Computed values

compound; symmetry; theory; result
SnBrF; Pnma, orthorhombic; B3LYP; V/N 57 Å^3/atom
AgScS2; I41/amd, tetragonal; DFT-r2SCAN; formation enthalpy -1.4 eV per atom